TASK gives a near-interface O vacancy with incorporated H in the GeO₂/Ge(001) stack (0.4 Å deep in a-GeO₂, measured from interface 1) (remark: one site in one model; a metastable level in HSE06; the passivant doesn't stay bonded at the defect; the same calculation in HSE06 missed its lab check) an ε(0/-1) − E_VBM, Ge of 0.04 eV. optB88-vdW//rev-vdW-DF2 gives the Ni₂Al₃(101̄1) surface reaction Al(CH₂CHCH₂)(N(CH₃)₂) → Al(CH₂CHCH₂) + N(CH₃)₂ (Al termination, all species adsorbed) (remark: this method puts whole depositions too far uphill) a reaction energy for separately adsorbed reactants and products of 0.25 eV.